DFT results

a single Cu adatom on Cu(111) with Ni in a quarter of its top layer was studied in r2SCAN+rVV10 (remark: the added element's arrangement is assumed), where its distance to the nearest Cu atom (at the easiest hop's saddle) equals 2.29 Å, its height above the clean surface's outermost atom (at the easiest hop's saddle) equals 1.78 Å, its Bader charge (at the easiest hop's saddle) equals 0.07 e and its magnitude of its Hirshfeld spin moment (at the easiest hop's saddle) equals 0.00 μB.